Calculated properties

the first intermediate in the aqueous cleavage of the Ge-O bond of GeF3-OSiH3 (a cluster model of SiGe's oxide) by H3PO4, 3 further explicit waters, etchant at 1 mol/L, associative path; at this point: adduct / ωB97M-V/SMD//B3LYP-D4 / Wiberg bond index (WBI) for the Ge-O bond to the departing group 0.75 / IAO partial charge of the central Ge 1.88 e / intrinsic atomic orbital (IAO) charge of the departing oxygen -0.97 e